Crystal; Space group; Method; Wavelength at the reflectance minimum [nm]; Reflectance at the dip minimum [%]
MgNiIrSn; F-43m; r²SCAN; 480; 42
MnCoNi2; P4/mmm; r²SCAN; 630; 50
InScCa; P6₃/mmc; r²SCAN; 450; 36
Y4Rh2Ir; R-3m; r²SCAN; 400; 37
Ga₂HgLi₈; R3̄m; r²SCAN; 430; 17
Sc₂SiS; Cmcm; r²SCAN; 490; 34
Ni3GaTe2; P63/mmc; r²SCAN+rVV10; 730; 34
CuY₂; Pnma; r²SCAN; 410; 40